- the reaction Ta(NH)Cl5* → Ta(HCl)NCl4* on N-terminated ε-TaN(10-11): harmonic transition-state theory on RPBE//rev-vdW-DF2 (remark: the path may rise further; only an estimate, as no saddle converged) log10 of the forward rate constant in s⁻¹ (200 °C) 6.9, log10 of the forward rate constant in s⁻¹ (300 °C) 8.0, log10 of the forward rate constant in s⁻¹ (400 °C) 8.8, log10 of the backward rate constant in s⁻¹ (300 °C) 10.4
- ZnMe2 adsorbed on bare Ge(100), with buckled dimers (p(2×2)), molecularly adsorbed at 0.78 per nm²: r2SCAN+rVV10 (remark: this method missed its lab check; at best metastable, as a reacted form is lower in r2SCAN+rVV10) adsorption energy (negative if bound) -0.68 eV